First-principles data

Compound, System, Method, Remark, Result
Si vacancy with 2 added H near the amorphous SiO2/amorphous InGaZnO4 interface, at a depth of 1.8 Å in amorphous SiO2 from interface 1, HISS, one site in one model; includes a wider rearrangement of the stack; an unsure charge correction; not checked against measurements, "binding energy of 2 H relative to free atoms (positive = bound), in charge state -2 before and after 9.15 eV; energy released on binding 2 free H atoms, for EF = E_CBM of amorphous InGaZnO4 7.87 eV"
Si vacancy with added 2 H near the interface of Si3N4 on Si(001), "in the silicon, 1.2 Å away from interface 1", HISS, one site in one model; the defect moves or rebonds away from this site; includes a wider rearrangement of the stack; not checked against measurements, "binding energy of 2 H relative to free atoms (positive = bound), in charge state +2 before and after 6.69 eV; binding energy of 2 H relative to free atoms (positive = bound), in charge state +1 before and after 7.06 eV"
O vacancy with 2 H atoms added near the interface between amorphous SiO2 and β-Ga2O3(-201), "1.0 Å deep, β-Ga2O3 side of interface 1", HISS, one site in one model; not checked against measurements, "binding energy of 2 H relative to free atoms (positive = bound), in charge state 0 before and after 6.26 eV; binding energy (positive if bound) relative to 2 free H atoms (Fermi level at the CBM of β-Ga2O3) 6.26 eV"
N vacancy with 2 H atoms added near the interface between Al2O3 and GaN(0001), "0.9 Å from the Al2O3/N-face GaN(000-1) interface (interface 2), on the GaN side", r2SCAN, one site in one model; not checked against measurements, "binding energy of 2 H relative to free atoms (positive = bound), in charge state +2 before and after 4.98 eV; binding energy of 2 H relative to free atoms (positive = bound), in charge state +1 before and after 3.90 eV; binding energy of 2 H relative to free atoms (positive = bound), in charge state 0 before and after 4.15 eV; binding energy of 2 H relative to free atoms (positive = bound), in charge state -1 before and after 4.82 eV; energy released on binding 2 free H atoms, EF at mid-gap of GaN 4.85 eV; energy released on binding 2 free H atoms, EF = E_CBM of GaN 3.90 eV"
oxygen vacancy with 2 incorporated hydrogen atoms near the interface of monoclinic HfO2(001) on amorphous SiO2, at a depth of 6.2 Å in amorphous SiO2 from interface 1, HSE06, one site in one model; not checked against measurements, "binding energy of 2 H relative to free atoms (positive = bound), in charge state 0 before and after 4.91 eV; binding energy (positive if bound) relative to 2 free H atoms (Fermi level at the CBM of monoclinic HfO2) 4.91 eV"
an O vacancy with added 2 H near the interface of amorphous Al2O3 on amorphous SiO2, 5.2 Å into the amorphous Al2O3 from interface 1, r2SCAN, one site in one model; a nearby site is lower; a lower state of another sort isn't counted; includes a wider rearrangement of the stack; a lower structure may be missing; not checked against measurements, "binding energy of 2 H relative to free atoms (positive = bound), in charge state +2 before and after 5.90 eV; binding energy of 2 H relative to free atoms (positive = bound), with the Fermi level at midgap of amorphous Al2O3 5.90 eV"
2 H at a regular Ge–Ge bond near the interface of GeO2 on Ge(001) [model 2], "in the germanium, 0.0 Å away from interface 1", HISS, one site in one model; the defect moves or rebonds away from this site; not checked against measurements, "binding energy of 2 H relative to free atoms (positive = bound), in charge state 0 before and after 4.75 eV; Eb relative to 2 isolated H atoms (Eb > 0 if bound), EF at midgap of Ge 4.75 eV; binding energy relative to 2 atomic H (positive if bound), EF = E_VBM + Eg of Ge 4.75 eV"
missing oxygen atom with 2 added hydrogen atoms near the monolayer-MoS2/amorphous-Al2O3 interface, at a depth of 1.5 Å in amorphous Al2O3 from interface 1, r2SCAN+rVV10, one site in one model; includes a wider rearrangement of the stack; a lower structure may be missing; the passivant doesn't stay bonded at the defect; an unsure charge correction; not checked against measurements, binding energy (positive if bound) relative to 2 free H atoms (Fermi level at the VBM of monolayer MoS2) 7.31 eV; binding energy (positive if bound) relative to 2 free H atoms (Fermi level at mid-gap of monolayer MoS2) 5.58 eV
V_Ga + 2 H near the Al2SiO5/GaN(0001) interface, "3.5 Å from the Al2SiO5/Ga-face GaN(0001) interface (interface 1), on the GaN side", r2SCAN, one site in one model; the defect moves or rebonds away from this site; includes a wider rearrangement of the stack; not checked against measurements, "energy released on binding 2 free H atoms, EF at mid-gap of GaN 9.19 eV"
V_O–2H complex near the interface of a-ZrO2 on a-SiO2, at a depth of 1.2 Å in amorphous ZrO2 from interface 1, HSE06, one site in one model; not checked against measurements, "binding energy of 2 H relative to free atoms (positive = bound), in charge state +1 before and after 4.77 eV; binding energy of 2 H relative to free atoms (positive = bound), in charge state 0 before and after 5.83 eV; energy released on binding 2 free H atoms, for EF = E_CBM of amorphous ZrO2 5.83 eV"
In vacancy with 2 added H atoms near the amorphous Al2O3/bixbyite In2O3(001) interface, depth into In2O3 (bixbyite) from interface 1: 3.7 Å, HSE06, one site in one model; not checked against measurements, "binding energy of 2 H relative to free atoms (positive = bound), in charge state +1 before and after 9.22 eV; binding energy of 2 H relative to free atoms (positive = bound), in charge state 0 before and after 9.52 eV; binding energy of 2 H relative to free atoms (positive = bound), in charge state -1 before and after 10.67 eV; binding energy (positive if bound) relative to 2 free H atoms (Fermi level at the VBM of bixbyite In2O3) 10.64 eV; binding energy (positive if bound) relative to 2 free H atoms (Fermi level at mid-gap of bixbyite In2O3) 9.82 eV; binding energy (positive if bound) relative to 2 free H atoms (Fermi level at the CBM of bixbyite In2O3) 8.77 eV"
V_O–2H complex near the interface of a-HfO2 on a-Al2O3, at a depth of 0.1 Å in amorphous Al2O3 from interface 1, HSE06, one site in one model; the defect moves or rebonds away from this site; a lower structure may be missing; the passivant doesn't stay bonded at the defect; its depth differs with its charge; not checked against measurements, "total binding energy with respect to 2 isolated H atoms (positive = stable), Fermi level at the a-HfO2 valence band edge 9.92 eV; binding energy of 2 H relative to free atoms (positive = bound), with the Fermi level at midgap of amorphous HfO2 4.37 eV"
regular Si-Si bond with added 2 H near the interface of SiO2 on relaxed Si0.25Ge0.75(001), "0.7 Å deep in Si0.25Ge0.75, measured from interface 2", HSE06, one site in one model; not checked against measurements, "binding energy of 2 H relative to free atoms (positive = bound), in charge state 0 before and after 4.57 eV; binding energy relative to 2 free H atoms (positive if bound), Fermi level at the VBM of Si0.25Ge0.75 4.57 eV; energy released on binding 2 free H atoms, EF at mid-gap of Si0.25Ge0.75 4.57 eV; energy released on binding 2 free H atoms, EF = E_CBM of Si0.25Ge0.75 4.57 eV"